Simulation summary

compound; symmetry; system; functional; calculated band gap [eV]
WCu3; Fm-3m, cubic; biaxially strained by -2.4% in the (001) plane; WC; 0.00
GdRu2GeC; Cmcm, orthorhombic; -; r²SCAN; 0.00